Simulation summary

[BEEF-vdW] Rb₂NbBr₄I₂ in I4/mmm, neutral missing I atom, 36 atoms per supercell (remark: doubtful: a missing or small moment may come from starting with too little spin, or none): density of states within about 0.4 eV of the Fermi energy = 0.840 states/eV per atom